First-principles data

At the revPBE level, monoclinic VRu2IrO8 (Pm, no. 6) (remark: doubtful: it includes the strain energy of another functional's geometry) shows a formation energy of -1.09 eV atom⁻¹. According to SevenNet-0+D3(BJ) (machine-learned potential), monoclinic InAl2PAs2 (Cm, no. 8) has a formation energy of -0.39 eV atom⁻¹. According to GGA-PBEsol, beta-ZrSi (Cmcm) has a formation energy of -1.03 eV atom⁻¹. When ZrSi (phase not stated) is measured, the formation enthalpy is -155 kJ/mol (298 K). At the GGA-PBEsol level, TaNbTe8 (P422) shows a formation energy of -0.31 eV atom⁻¹. According to DFT-LDA, rhombohedral tungsten dioxide (R3m, no. 160) (remark: doubtful: it includes the strain energy of another functional's geometry) has a formation energy of -2.28 eV atom⁻¹. In experiments on WO2 (P21/c), the formation enthalpy is -589.5 kJ/mol (298.15 K). At the r2SCAN meta-GGA level, trigonal Pb2SSe (P3m1, no. 156) (remark: doubtful: it includes the strain energy of another functional's geometry) shows a formation energy of -0.56 eV atom⁻¹. According to GGA-PBEsol, an ultrathin sheet of C4As3PTe2 has a formation energy of 0.81 eV atom⁻¹. At the r2SCAN meta-GGA level, monoclinic Y2TaNbO8 (P2, no. 3) (remark: doubtful: it includes the strain energy of another functional's geometry) shows a formation energy of -3.50 eV atom⁻¹. At the PW91 level, rhombohedral Sc3AlN4 (R-3m, no. 166) (remark: doubtful: it includes the strain energy of another functional's geometry) shows a formation energy of -1.98 eV atom⁻¹. At the r2SCAN meta-GGA level, LaYGeI2 (R3m) (remark: doubtful: it includes the strain energy of another functional's geometry) shows a formation energy of -1.56 eV atom⁻¹. At the PBE+D3 level, rhombohedral BiSbSeTe2 (R3m, no. 160) (remark: doubtful: it includes the strain energy of another functional's geometry) shows a formation energy of -0.24 eV atom⁻¹. At the r2SCAN+D3(BJ) level, Li4Cd2SiGeO8 (Pm) (remark: doubtful: it includes the strain energy of another functional's geometry) shows a formation energy of -2.21 eV atom⁻¹. According to PBE+D3(BJ), 1T-platinum diselenide (P-3m1, no. 164) has a formation energy of -0.37 eV atom⁻¹. At the DFT-LDA level, VWSi4 (Cmmm) (remark: doubtful: it includes the strain energy of another functional's geometry) shows a formation energy of -0.46 eV atom⁻¹. At the GGA-PBE level, L11 PtPd (R-3m, no. 166) shows a formation energy of -0.03 eV atom⁻¹. At the r2SCAN meta-GGA level, orthorhombic Co3Ni3Cd2N2 (Pmmm, no. 47) (remark: doubtful: it includes the strain energy of another functional's geometry) shows a formation energy of -0.01 eV atom⁻¹. At the GGA-PBEsol level, tetragonal ZrAgGe (I4/mmm, no. 139) shows a formation energy of -0.57 eV atom⁻¹. At the GGA-PBEsol level, a sheet of SnPt2S2TeSe3 shows a formation energy of -0.37 eV atom⁻¹. According to GGA-PBE, orthorhombic SnGe2Si5 (Amm2, no. 38) has a formation energy of 0.08 eV atom⁻¹. According to PET-OMat-S+D3(BJ) (machine-learned potential), an ultrathin sheet of monoclinic BiSb3Se2Te4 (Cm, no. 8) (layer count 1) has a formation energy of -0.15 eV atom⁻¹. At the BLYP level, orthorhombic Pt3Au2Ag (Amm2, no. 38) (remark: doubtful: it includes the strain energy of another functional's geometry) shows a formation energy of 0.14 eV atom⁻¹. At the GGA-PBE level, FeAsS (P21/c) (remark: doubtful: it includes the strain energy of another functional's geometry) shows a formation energy of -0.43 eV atom⁻¹. According to SCAN, InGaBAlP4 (Pm) (remark: doubtful: it includes the strain energy of another functional's geometry) has a formation energy of -0.30 eV atom⁻¹. At the GGA-PBE level, trigonal In3AlGa2P3As3 (P31m, no. 157) shows a formation energy of -0.28 eV atom⁻¹.